## Cs2Nb3Se6 (P63/mcm, hexagonal)
r2SCAN results
bulk modulus K: 50 GPa